BaAl2(CO3)2(OH)4·3H2O in P-1; r²SCAN+rVV10; C 2p orbital occupancy per atom 1.4; barycentre of the filled part of the C 2p band referenced to the valence band edge Ev -5.51 eV; O 2p orbital occupancy per atom 5.0; barycentre of the filled part of the O 2p band referenced to the valence band edge Ev -2.98 eV
Zr2Ag2GeSiAs2 in P-4m2; r²SCAN; As 4p orbital occupancy per atom 3.9; centroid of the occupied As 4p PDOS (EF = 0) -3.65 eV